formula & space group & case & theory & remark & ⁷⁵As principal hyperfine coupling constant of smallest magnitude [MHz] & intermediate-magnitude principal value of the ⁷⁵As hyperfine tensor [MHz] & ⁷⁵As A-tensor principal value A$_{3}$ (ordered by increasing magnitude) [MHz] \\
\hline
zinc-blende GaAs & F-43m & interstitial C, charge 0, spin 1, about Cs symmetry, nucleus: As with 4 Ga at 2.43 to 2.45 Å, 3.48 Å from the atom with the most spin, mean of 4 alike & HSE06 & the isotropic part lacks core polarization; in a test radical the isotropic part was over 25% off the all-electron value & 26.6 & 27.3 & 42.3 \\